Simulation summary

orthorhombic Cs4SrCdSe4 [I222] by r2SCAN+rVV10 → mass density 4.31 g/cm³, signed distance to the hull of all other phases (positive above) 64 meV atom⁻¹, E_coh 3.15 eV/atom